[LDA] Cu8HgMgP4 (C2/m, no. 12) (remark: doubtful: it includes the strain energy of another functional's geometry): energy of mixing from MgCu4P2 and HgCu4P2 in the R-3m structure = -31.98 meV/atom